DFT results

- cleavage of the In–As bond by aqueous OH⁻ in the InCl$_2$(H$_2$O)-AsH$_2$ cluster model of InAs, hydrolysis in 1 M etchant with 3 extra explicit solvent waters: LC-ωPBE-D3(BJ)/SMD//B3LYP-D4 (remark: this method missed its lab check; in ωB97M-V/SMD it lies below a neighboring minimum, so is no barrier from that side; includes the metal's uptake of water; the metal may hold too few waters) ΔG‡(TS2) with respect to the separated reactants for In–As bond scission at 25 °C 4.7 kJ mol⁻¹
- aqueous cleavage of the Si-O bond of Si-OH at a bridgehead of the cage Si(OSiH2O)3SiH (a cluster model of SiO2) by H3PO4, 3 extra explicit H2O, [etchant] = 1 M, associative pathway: ωB97M-V/C-PCM//B3LYP-D4 (remark: this method missed its lab check; in ωB97M-V/SMD it lies below a neighboring minimum, so is no barrier from that side) free energy of the hydrogen-transfer transition state TS2 with respect to the isolated reactants at 25 °C 64.7 kJ mol⁻¹